First-principles data

When ZnMg₄O₅ (No. 12) is calculated with HSE06, the magnetic moment is 0.0 μB per atom.
We ran r²SCAN+rVV10 on Ag2HgSe2 (C2/m) and found that its magnetic moment is 0.0 μB per atom.
When SnCuLa₃S₇ (No. 173) is calculated with r2SCAN, the magnetic moment is 0.0 μB per atom.
When MgLaCaSbO₆ (No. 7) is calculated with HSE06, the magnetic moment is 0.0 μB per atom.